Simulation summary

## MgCa2Te2S (Immm)
HSE06 results
remark: doubtful: the cell and its end members may not have kept one structure
ΔE_mix vs. Immm Ca2MgS3 and Immm Ca2MgTe3: 41.55 meV/atom